Pb1 S2 Ta1 (P6₃/mmc) was studied in DFT-r2SCAN, where its absorption of a small sphere in water (400 to 700 nm) equals 17 μm²/μm³ and its absorption of a small sphere in water (700 to 1350 nm) equals 9.0 μm²/μm³. LaCrO4Br (C2/m) was studied in r2SCAN shifted to the HSE06 gap, where its theoretical onset above band gap equals 0.85 eV, its onset of direct absorption at 10 per μm equals 2.82 eV, its direct absorption at 589 nm equals 0.47 per μm and its efficiency of an ideal solar cell 0.5 μm thick by direct absorption equals 12.1 %. F6 Fr2 K1 Y1 (Fm-3m) was studied in DFT-r2SCAN, where its mean Bader basin volume (Fr) equals 40.0 Å³, its mean Bader basin volume (K) equals 18.4 Å³, its mean Bader basin volume (Y) equals 12.1 Å³ and its mean Bader basin volume (F) equals 17.4 Å³. Within DFT-HSE06, Ni1 Ru1 Se4 (P2₁/c) is found to have a theoretical least direct gap of 1.03 eV. Within DFT-r2SCAN, Ba1 Ge1 Pd4 (C2/m) is found to have an electrons per atom (filled shells, Ge 4p) of 2.7 and a band centre from the Fermi level (filled shells, Ge 4p) of -3.80 eV. The 193Ir Mössbauer spectrum of Zr2CrIr2CuAl2 (P-4m2) was studied in DFT-r2SCAN, where its mean isomer shift against Ir metal equals 0.97 mm/s. Sb2 Se3 (P2₁/c) was studied in r2SCAN+rVV10 shifted to the HSE06 gap, where its theoretical onset above band gap equals 0.34 eV, its onset of direct absorption at 10 per μm equals 2.20 eV, its direct absorption at 589 nm equals 7.4 per μm and its efficiency of an ideal solar cell 0.5 μm thick by direct absorption equals 22.1 %. Na3 Pa1 Pb2 Te6 (C2/m) was studied in r2SCAN+rVV10, where its mean Bader basin volume (Na) equals 10.3 Å³, its mean Bader basin volume (Pb) equals 27.2 Å³, its mean Bader basin volume (Pa) equals 22.4 Å³ and its mean Bader basin volume (Te) equals 47.4 Å³. C₁₀H₁₂ClNO₃ (P2₁) was studied in r2SCAN+rVV10, where its gap slope with pressure equals -65.5 meV/GPa, its theoretical gap slope with log volume equals 0.91 eV, its theoretical least direct gap slope with log volume equals 0.89 eV and its hydrostatic bulk modulus equals 14.0 GPa. Within r2SCAN+rVV10, Fr2 Mg1 Te2 (Ibam) is found to have a hole mass (along b) of 1.1 m_e, a hole mass (along c) of 1.2 m_e and a hole mass (along a) of 2.2 m_e. Within DFT-r2SCAN, Ag1 Mg2 (P-62m) is found to have a resistivity times mean free path along worst axis of 14.3 ×10⁻¹⁶ Ω m². RbHC4O4Cl6 (C2/c) was studied in r2SCAN+rVV10, where its elastic constant (C11) equals 19.4 GPa, its elastic constant (C12) equals 12.6 GPa, its elastic constant (C13) equals 9.0 GPa, its elastic constant (C22) equals 21.8 GPa, its elastic constant (C23) equals 10.4 GPa and its elastic constant (C33) equals 25.6 GPa. Ni6AsP (Amm2) was studied in DFT-r2SCAN, where its mean Bader basin volume (Ni) equals 10.3 Å³, its mean Bader basin volume (As) equals 13.9 Å³ and its mean Bader basin volume (P) equals 12.6 Å³. Within r2SCAN+rVV10, C₇H₅O₂I (P2₁) is found to have an elastic constant (C44) of 9.0 GPa, an elastic constant (C55) of 2.4 GPa, an elastic constant (C66) of 8.1 GPa, an elastic constant (C15) of 0.3 GPa, an elastic constant (C25) of 1.6 GPa and an elastic constant (C35) of 1.5 GPa. C₁₁H₉F₃N₂O₃ (P-1) was studied in r2SCAN+SOC, where its r2SCAN gap with the coupling equals 2.64 eV. Ta3Nb2 (I4/mmm) was studied in DFT-r2SCAN, where its states at the Fermi level equals 1.33 per eV per atom.